Calculated properties

Q: What does DFT-r2SCAN give for a neutral Cuᵢ center in Ge₅Si (C2) (supercell size: 48 atoms, chemical potential limit: Si-rich)?
A: The ΔE_f is 1.10 eV.